First-principles data

[LAK + Boltzmann transport with a constant relaxation time] Zr3Al2 [P42/mnm], r2SCAN-optimized geometry (remark: the same calculation in r2SCAN missed its lab check on Hall coefficients for a constant mean free path; so anisotropic that a polycrystal's value can lie far from the mean): 295 K ordinary Hall coeff. (low field, B along a, − for electrons, + for holes) = 0.696 ×10⁻¹⁰ m³/C, ordinary Hall coefficient R_0 in the low-field limit (T = 295 K, H ∥ c, negative for electrons) = 7.27 ×10⁻¹⁰ m³/C, orientation-averaged normal Hall coefficient at 295 K (low field, negative for n-type conduction) = 2.89 ×10⁻¹⁰ m³/C
[r2SCAN+SOC + Boltzmann transport with a constant relaxation time] LaRh3B2 [P6/mmm], r2SCAN structure (remark: the same calculation in r2SCAN missed its lab check on Hall coefficients for a constant mean free path; so anisotropic that a polycrystal's value can lie far from the mean): 295 K ordinary Hall coeff. (low field, B along a, − for electrons, + for holes) = 2.32 ×10⁻¹⁰ m³/C, ordinary Hall coefficient R_0 in the low-field limit (T = 295 K, H ∥ c, negative for electrons) = 8.80 ×10⁻¹⁰ m³/C, orientation-averaged normal Hall coefficient at 295 K (low field, negative for n-type conduction) = 4.48 ×10⁻¹⁰ m³/C
[PBEsol + Boltzmann transport with a constant relaxation time] 1T-Nb2CS2 [P-3m1], r2SCAN-optimized geometry (remark: the same calculation in r2SCAN missed its lab check on Hall coefficients for a constant mean free path; without dispersion, so weakly bound layers or chains may lie too far apart; so anisotropic that a polycrystal's value can lie far from the mean; numerically unsure, as it hardly conducts in one direction): 295 K ordinary Hall coeff. (low field, B along a, − for electrons, + for holes) = -1.36 ×10⁻¹⁰ m³/C, ordinary Hall coefficient R_0 in the low-field limit (T = 295 K, H ∥ c, negative for electrons) = -3.23 ×10⁻¹⁰ m³/C, orientation-averaged normal Hall coefficient at 295 K (low field, negative for n-type conduction) = -1.98 ×10⁻¹⁰ m³/C
[PBEsol + Boltzmann transport with a constant mean free path] MgNi2Sn [Fm-3m], r2SCAN structure (remark: the same calculation in r2SCAN missed its lab check): ordinary R_H (295 K, B → 0) = 0.607 ×10⁻¹⁰ m³/C
[r2SCAN+SOC + Boltzmann transport with a constant relaxation time] InBi [P4/nmm], r2SCAN structure (remark: the same calculation in r2SCAN missed its lab check on Hall coefficients for a constant mean free path; without dispersion, so weakly bound layers or chains may lie too far apart; the mean Hall coefficient's sign depends on the scattering that is assumed): 295 K ordinary Hall coeff. (low field, B along a, − for electrons, + for holes) = 39.1 ×10⁻¹⁰ m³/C, ordinary Hall coefficient R_0 in the low-field limit (T = 295 K, H ∥ c, negative for electrons) = -0.129 ×10⁻¹⁰ m³/C, orientation-averaged normal Hall coefficient at 295 K (low field, negative for n-type conduction) = 26.1 ×10⁻¹⁰ m³/C
[PBEsol + Boltzmann transport with a constant mean free path] beta1-NiZn [P4/mmm], r2SCAN-optimized geometry (remark: the same calculation in r2SCAN missed its lab check; so anisotropic that a polycrystal's value can lie far from the mean): 295 K ordinary Hall coeff. (low field, B along a, − for electrons, + for holes) = -0.296 ×10⁻¹⁰ m³/C, ordinary Hall coefficient R_0 in the low-field limit (T = 295 K, H ∥ c, negative for electrons) = 0.960 ×10⁻¹⁰ m³/C, orientation-averaged normal Hall coefficient at 295 K (low field, negative for n-type conduction) = 0.123 ×10⁻¹⁰ m³/C
[PBEsol + Boltzmann transport with a constant mean free path] Sr2Pd2Al [Fdd2], after r2SCAN structural relaxation, unit cell with c < a < b (remark: the same calculation in r2SCAN missed its lab check; the mean Hall coefficient's sign depends on the scattering that is assumed): 295 K ordinary Hall coeff. (low field, B along a, − for electrons, + for holes) = -0.480 ×10⁻¹⁰ m³/C, low-field ordinary Hall constant at 295 K for a field applied along the b direction (positive if hole-like) = -0.396 ×10⁻¹⁰ m³/C, ordinary Hall coefficient R_0 in the low-field limit (T = 295 K, H ∥ c, negative for electrons) = 0.366 ×10⁻¹⁰ m³/C, orientation-averaged normal Hall coefficient at 295 K (low field, negative for n-type conduction) = -0.170 ×10⁻¹⁰ m³/C
[r2SCAN + Boltzmann transport with a constant mean free path] TaPt3 [Pmmn], r2SCAN-relaxed structure, a < c < b (remark: this method missed its lab check; so anisotropic that a polycrystal's value can lie far from the mean): 295 K ordinary Hall coeff. (low field, B along a, − for electrons, + for holes) = 3.40 ×10⁻¹⁰ m³/C, low-field ordinary Hall constant at 295 K for a field applied along the b direction (positive if hole-like) = 1.56 ×10⁻¹⁰ m³/C, ordinary Hall coefficient R_0 in the low-field limit (T = 295 K, H ∥ c, negative for electrons) = 1.08 ×10⁻¹⁰ m³/C, orientation-averaged normal Hall coefficient at 295 K (low field, negative for n-type conduction) = 2.01 ×10⁻¹⁰ m³/C
[PBEsol + Boltzmann transport with a constant relaxation time] La3HfSb5 [P63/mcm], r2SCAN-optimized geometry (remark: the same calculation in r2SCAN missed its lab check on Hall coefficients for a constant mean free path; without dispersion, so weakly bound layers or chains may lie too far apart; may not be converged; so anisotropic that a polycrystal's value can lie far from the mean): 295 K ordinary Hall coeff. (low field, B along a, − for electrons, + for holes) = 10.3 ×10⁻¹⁰ m³/C, ordinary Hall coefficient R_0 in the low-field limit (T = 295 K, H ∥ c, negative for electrons) = -8.85 ×10⁻¹⁰ m³/C, orientation-averaged normal Hall coefficient at 295 K (low field, negative for n-type conduction) = 3.88 ×10⁻¹⁰ m³/C
[HSE06 + Boltzmann transport with a constant mean free path] ZrCo3B2 [P6/mmm], r2SCAN-optimized geometry (remark: the same calculation in r2SCAN missed its lab check; the lattice has imaginary phonons at 295 K in one or more functionals; the mean Hall coefficient's sign depends on the scattering that is assumed; so anisotropic that a polycrystal's value can lie far from the mean): 295 K ordinary Hall coeff. (low field, B along a, − for electrons, + for holes) = 0.304 ×10⁻¹⁰ m³/C, ordinary Hall coefficient R_0 in the low-field limit (T = 295 K, H ∥ c, negative for electrons) = 1.45 ×10⁻¹⁰ m³/C, orientation-averaged normal Hall coefficient at 295 K (low field, negative for n-type conduction) = 0.686 ×10⁻¹⁰ m³/C
[LAK + Boltzmann transport with a constant mean free path] K2Au3 [Immm], r2SCAN-optimized geometry with lattice parameters a < b < c (remark: the same calculation in r2SCAN missed its lab check; a component's sign depends on the scattering that is assumed; so anisotropic that a polycrystal's value can lie far from the mean): 295 K ordinary Hall coeff. (low field, B along a, − for electrons, + for holes) = -5.35 ×10⁻¹⁰ m³/C, low-field ordinary Hall constant at 295 K for a field applied along the b direction (positive if hole-like) = -6.12 ×10⁻¹⁰ m³/C, ordinary Hall coefficient R_0 in the low-field limit (T = 295 K, H ∥ c, negative for electrons) = 0.085 ×10⁻¹⁰ m³/C, orientation-averaged normal Hall coefficient at 295 K (low field, negative for n-type conduction) = -3.79 ×10⁻¹⁰ m³/C
[LAK + Boltzmann transport with a constant relaxation time] Heusler Cu2HfAl [Fm-3m], r2SCAN-optimized geometry (remark: the same calculation in r2SCAN missed its lab check on Hall coefficients for a constant mean free path): ordinary R_H (295 K, B → 0) = -2.14 ×10⁻¹⁰ m³/C
[LAK + Boltzmann transport with a constant mean free path] LaMg2Pd [Cmcm], r2SCAN-relaxed structure, a < c < b (remark: the same calculation in r2SCAN missed its lab check; the mean Hall coefficient's sign depends on the scattering that is assumed; so anisotropic that a polycrystal's value can lie far from the mean): 295 K ordinary Hall coeff. (low field, B along a, − for electrons, + for holes) = 6.57 ×10⁻¹⁰ m³/C, low-field ordinary Hall constant at 295 K for a field applied along the b direction (positive if hole-like) = -1.37 ×10⁻¹⁰ m³/C, ordinary Hall coefficient R_0 in the low-field limit (T = 295 K, H ∥ c, negative for electrons) = -3.13 ×10⁻¹⁰ m³/C, orientation-averaged normal Hall coefficient at 295 K (low field, negative for n-type conduction) = 0.690 ×10⁻¹⁰ m³/C
[PBEsol + Boltzmann transport with a constant relaxation time] CaCuBi [P63/mmc], r2SCAN-optimized geometry (remark: the same calculation in r2SCAN missed its lab check on Hall coefficients for a constant mean free path; without dispersion, so weakly bound layers or chains may lie too far apart; its Fermi surface is small, so slight doping could change this greatly; it has a gap, or nearly one, in some functional, so may be no metal; the mean Hall coefficient's sign depends on the scattering that is assumed; so anisotropic that a polycrystal's value can lie far from the mean): 295 K ordinary Hall coeff. (low field, B along a, − for electrons, + for holes) = 166 ×10⁻¹⁰ m³/C, ordinary Hall coefficient R_0 in the low-field limit (T = 295 K, H ∥ c, negative for electrons) = 261 ×10⁻¹⁰ m³/C, orientation-averaged normal Hall coefficient at 295 K (low field, negative for n-type conduction) = 198 ×10⁻¹⁰ m³/C
[r2SCAN + Boltzmann transport with a constant relaxation time] B33 HfNi [Cmcm], r2SCAN structure, axes a < c < b (remark: this method missed its lab check on Hall coefficients for a constant mean free path; a component's sign depends on the scattering that is assumed): 295 K ordinary Hall coeff. (low field, B along a, − for electrons, + for holes) = -4.98 ×10⁻¹⁰ m³/C, low-field ordinary Hall constant at 295 K for a field applied along the b direction (positive if hole-like) = -0.504 ×10⁻¹⁰ m³/C, ordinary Hall coefficient R_0 in the low-field limit (T = 295 K, H ∥ c, negative for electrons) = -2.67 ×10⁻¹⁰ m³/C, orientation-averaged normal Hall coefficient at 295 K (low field, negative for n-type conduction) = -2.72 ×10⁻¹⁰ m³/C
[r2SCAN + Boltzmann transport with a constant mean free path] CaRh6As4 [P-6m2], r2SCAN-optimized geometry (remark: this method missed its lab check; the bands' parts of the mean Hall coefficient nearly cancel, so unequal scattering could change even its sign): 295 K ordinary Hall coeff. (low field, B along a, − for electrons, + for holes) = -1.16 ×10⁻¹⁰ m³/C, ordinary Hall coefficient R_0 in the low-field limit (T = 295 K, H ∥ c, negative for electrons) = 2.11 ×10⁻¹⁰ m³/C, orientation-averaged normal Hall coefficient at 295 K (low field, negative for n-type conduction) = -0.068 ×10⁻¹⁰ m³/C